Ag$_5$CuAl$_4$ in Pm by DFT-PBEsol -> DOS within ~0.4 eV of E$_F$ 0.243 states/eV per atom
Y$_4$SnPTe$_2$ in P2/m, Te-site Se (site 1 of 2), substitution level 1/8 by DFT (r2SCAN) -> DOS within ~0.4 eV of E$_F$ 0.288 states/eV per atom
Ta$_2$Mo$_5$ in R$\bar{3}$m by MS-PBEl -> DOS within ~0.4 eV of E$_F$ 0.477 states/eV per atom
PtPd$_3$Sb in C2/m, neutral Pt vacancy, cell size N$_{atoms}$ = 30 by rMS-RPBEl -> DOS within ~0.4 eV of E$_F$ 0.667 states/eV per atom
La$_2$PdNi$_4$Sb$_3$ in P$\bar{4}$m2, neutral Sb vacancy (5-fold site), cell size N$_{atoms}$ = 30 by r²SCAN+rVV10 -> DOS within ~0.4 eV of E$_F$ 0.689 states/eV per atom
MgScZnIn in F$\bar{4}$3m, Mg-site Li, substitution level 1/8 by hybrid DFT (HSE06) -> DOS within ~0.4 eV of E$_F$ 0.285 states/eV per atom
ZrTaSeTe3 in P3m1, neutral Te-on-Ta antisite, 24-atom cell by HSE06+D3(BJ) -> DOS within ~0.4 eV of E$_F$ 0.325 states/eV per atom
AuCu$_2$Sn$_3$ in P6$_3$/mmc, neutral Au vacancy, cell size N$_{atoms}$ = 36 by vdW-DF2 -> DOS within ~0.4 eV of E$_F$ 0.346 states/eV per atom
VIr3 in Pm-3m, Fe substituting for Ir, 16.7% Fe by PBEsol+SOC -> DOS within ~0.4 eV of E$_F$ 0.812 states/eV per atom, total spin moment per cell 1.139 μB, largest on-site spin moment 1.580 μB, maximum absolute site-resolved orbital moment m$_{orb}$ 0.060 μB
Ta$_3$W$_{13}$ in Amm2 by SCAN -> DOS within ~0.4 eV of E$_F$ 0.375 states/eV per atom
MoReS$_3$Se in Cm, neutral S vacancy (site 3 of 6), cell size N$_{atoms}$ = 24 by rVV10 -> DOS within ~0.4 eV of E$_F$ 0.406 states/eV per atom
Au$_4$Cu in C2/m, neutral Cu vacancy, cell size N$_{atoms}$ = 30 by DFT-PBEsol -> DOS within ~0.4 eV of E$_F$ 0.290 states/eV per atom
BaLaTe$_2$ in P6$_3$/mmc by DFT (r2SCAN) -> DOS within ~0.4 eV of E$_F$ 0.522 states/eV per atom
TiAs in P213, (001) surface, 5.0 Å film by DFT-PBEsol -> DOS within ~0.4 eV of E$_F$ 0.627 states/eV per atom
Hf4Bi2SbP in P-3m1 by AM05 -> DOS within ~0.4 eV of E$_F$ 0.303 states/eV per atom
ScMnGe in I4/mmm, Y substituting for Sc, 1 in 10 by DFT (r2SCAN) -> DOS within ~0.4 eV of E$_F$ 0.728 states/eV per atom, spin polarisation in the vicinity of the Fermi level -24.50 %, total spin moment per cell 40.57 μB, largest on-site spin moment 3.964 μB
W4Mo3 in R3m, neutral W vacancy (next to 1 Mo and 7 W), 28-atom cell by r²SCAN-L -> DOS within ~0.4 eV of E$_F$ 0.543 states/eV per atom
CrSi$_4$P$_4$ in P1, neutral Si vacancy (site 4 of 4), cell size N$_{atoms}$ = 36 by hybrid DFT (HSE06) -> DOS within ~0.4 eV of E$_F$ 0.102 states/eV per atom, spin polarisation in the vicinity of the Fermi level -63.87 %, total spin moment per cell 12 μB, largest on-site spin moment 3.243 μB
Zr$_5$CdPb$_3$ in P6$_3$/mcm by DFT-PBEsol -> DOS within ~0.4 eV of E$_F$ 0.754 states/eV per atom
Fe$_3$As in Pm$\bar{3}$n by DFT-PBEsol -> DOS within ~0.4 eV of E$_F$ 0.676 states/eV per atom, spin polarisation in the vicinity of the Fermi level -32.08 %, largest on-site spin moment 2.308 μB
SrCaNb2O6 in I-42m, Bi substituting for Ca, 1 in 4 by DFT (r2SCAN) -> DOS within ~0.4 eV of E$_F$ 0.323 states/eV per atom
BaMg$_2$AuAg in I4mm by SG4 -> DOS within ~0.4 eV of E$_F$ 0.523 states/eV per atom
BaTiBi$_3$ in P6$_3$/mmc, Ba-site Sr, substitution level 1/6 by BEEF-vdW -> DOS within ~0.4 eV of E$_F$ 0.658 states/eV per atom
Mn$_4$FeAl$_5$ in P4/mmm, neutral Mn vacancy (site 2 of 2), cell size N$_{atoms}$ = 40 by DFT (r2SCAN) (remark: doubtful) -> DOS within ~0.4 eV of E$_F$ 0.531 states/eV per atom, spin polarisation in the vicinity of the Fermi level -37.02 %, total spin moment per cell 40.65 μB, largest on-site spin moment 2.862 μB
TaFe4In in F-43m, neutral In-on-Fe antisite, 24-atom cell by hybrid DFT (HSE06) -> DOS within ~0.4 eV of E$_F$ 0.300 states/eV per atom, spin polarisation in the vicinity of the Fermi level -55.88 %, total spin moment per cell 35.16 μB, largest on-site spin moment 2.913 μB
TiAlN in I-4m2, Cr substituting for Ti, 1 in 10 by r²SCAN+rVV10 -> DOS within ~0.4 eV of E$_F$ 0.450 states/eV per atom, spin polarisation in the vicinity of the Fermi level 0.65 %, total spin moment per cell 0.718 μB, largest on-site spin moment 2.379 μB
CaAgCu$_4$ in F$\bar{4}$3m by N12 -> DOS within ~0.4 eV of E$_F$ 0.399 states/eV per atom
Ti$_2$AlC MAX phase in P6$_3$/mmc, Al-site Ir, substitution level 1/8 by optB86b-vdW -> DOS within ~0.4 eV of E$_F$ 0.546 states/eV per atom
Ni$_6$Zn$_8$Ga in R$\bar{3}$ by SOGGA -> DOS within ~0.4 eV of E$_F$ 0.520 states/eV per atom
D03 Fe3Ga in Fm-3m by SOGGA11 -> DOS within ~0.4 eV of E$_F$ 1.141 states/eV per atom, spin polarisation in the vicinity of the Fermi level -9.77 %, largest on-site spin moment 2.293 μB; vs experimental value: ordered moment 1.5 μB (for Fe, 298 K, site A)
Mg$_{15}$Y in P$\bar{6}$m2 by hybrid DFT (HSE06) -> DOS within ~0.4 eV of E$_F$ 0.393 states/eV per atom
Ir$_2$PtNiAl$_4$ in P4mm, neutral Al vacancy (next to 6 Al, 4 Ir and 4 Pt), cell size N$_{atoms}$ = 32 by r²SCAN+rVV10 -> DOS within ~0.4 eV of E$_F$ 0.316 states/eV per atom